{"compound": "pristine (-111) facet of m-HfO2", "system": "Hf atom (bonded to 4 N, and to 2 O of the surface) of intact adsorbed Hf(NEtMe)4, adsorbed at an areal density of 0.76/nm²", "method": "PBEsol ΔSCF on r²SCAN+rVV10 geometries", "remark": "its lab check passed, but had no case like this; less sure for a transition metal in a compound", "XPS chemical shift of Hf 4f7/2 from the substrate component [eV]": -0.89}